When layered hexagonal (held flat) Al0.67Sc0.33N with C on 4.17% of the anion sites and O on 4.17% of the anion sites (stress-free, one quasi-random Al32Sc16C2N44O2 cell) is calculated with r2SCAN+rVV10, the effective coordination number of Al is 4.4, the mean bond length of Al is 1.971 Å, the effective coordination number of Sc is 4.8, the mean bond length of Sc is 2.111 Å, the effective coordination number of N is 4.5 and the mean bond length of N is 2.009 Å. We ran r2SCAN+rVV10 on zincblende AlN containing substitutional Ca (2.08 at.%, cation basis) and O (2.08 at.%, anion basis) (stress-free, Al47CaN47O SQS supercell, one configuration) and found that its effective coordination number of Al is 4.0, its mean bond length of Al is 1.891 Å, its effective coordination number of Ca is 4.0, its mean bond length of Ca is 2.189 Å, its effective coordination number of N is 4.0 and its mean bond length of N is 1.892 Å. When layered hexagonal (held flat) AlN with Be on 25% of the cation sites and Ti on 25% of the cation sites (stress-free, one quasi-random Al24Be12Ti12N48 cell) is calculated with r2SCAN+rVV10, the effective coordination number of Al is 4.5, the mean bond length of Al is 1.929 Å, the effective coordination number of Be is 3.3, the mean bond length of Be is 1.792 Å, the effective coordination number of Ti is 4.5 and the mean bond length of Ti is 1.958 Å. When charge-compensated Al/Gd co-doped polar orthorhombic Hf0.5Zr0.5O2 (Pca2_1) with Al on 6.25% and Gd on 6.25% of cation sites and vacancies on 3.12% of O sites (stress-free, Hf14Zr14Al2Gd2O62 SQS supercell, one configuration) is calculated with r2SCAN+rVV10, the effective coordination number of Al is 5.0 and the mean bond length of Al is 1.911 Å. We ran r2SCAN+rVV10 on rock salt Al0.67Sc0.33N with C on 2.08% of the anion sites and O on 2.08% of the anion sites (stress-free, Al32Sc16CN46O SQS supercell, one configuration) and found that its effective coordination number of Al is 5.8, its mean bond length of Al is 2.068 Å, its effective coordination number of Sc is 5.9, its mean bond length of Sc is 2.163 Å, its effective coordination number of N is 5.8 and its mean bond length of N is 2.094 Å. We ran r2SCAN+rVV10 on layered hexagonal (held flat) AlN with Mg on 16.7% of the cation sites and Hf on 16.7% of the cation sites (clamped to the wurtzite phase's (0001) plane at +1% biaxial strain, one quasi-random Al32Mg8Hf8N48 cell) and found that its effective coordination number of Al is 3.7, its mean bond length of Al is 1.875 Å, its effective coordination number of Mg is 4.2, its mean bond length of Mg is 2.022 Å, its effective coordination number of Hf is 4.4 and its mean bond length of Hf is 2.042 Å. When wurtzite Al0.67Sc0.33N co-doped with Ca (4.17% of cation sites) and Hf (4.17% of cation sites) (stress-free, Al28Sc16Hf2Ca2N48 SQS supercell, one configuration) is calculated with r2SCAN+rVV10, the effective coordination number of Al is 4.0, the mean bond length of Al is 1.913 Å, the effective coordination number of Sc is 4.0, the mean bond length of Sc is 2.080 Å, the effective coordination number of Hf is 4.1 and the mean bond length of Hf is 2.061 Å. When (Li, Si) co-doped layered hexagonal AlN with 12.5% Li and 25% Si on the cation sites, layers held flat (stress-free, Al30Si12Li6N48 SQS supercell, one configuration) is calculated with r2SCAN+rVV10, the effective coordination number of Al is 4.6, the mean bond length of Al is 1.932 Å, the effective coordination number of Li is 4.8, the mean bond length of Li is 2.056 Å, the effective coordination number of Si is 4.3 and the mean bond length of Si is 1.807 Å. When (Li, Hf) co-doped layered hexagonal AlN with 12.5% Li and 25% Hf on the cation sites, layers held flat (stress-free, Al30Hf12Li6N48 SQS supercell, one configuration) is calculated with r2SCAN+rVV10, the effective coordination number of Al is 4.4, the mean bond length of Al is 1.963 Å, the effective coordination number of Li is 4.7, the mean bond length of Li is 2.135 Å, the effective coordination number of Hf is 4.8 and the mean bond length of Hf is 2.081 Å. When B1-phase Al0.75Sc0.25N with Mg occupying 4.17% and Zr occupying 4.17% of cation sites (stress-free, Al32Sc12Zr2Mg2N48 SQS supercell, one configuration) is calculated with r2SCAN+rVV10, the effective coordination number of Al is 5.9, the mean bond length of Al is 2.068 Å, the effective coordination number of Sc is 5.9, the mean bond length of Sc is 2.162 Å, the effective coordination number of Mg is 5.9 and the mean bond length of Mg is 2.176 Å.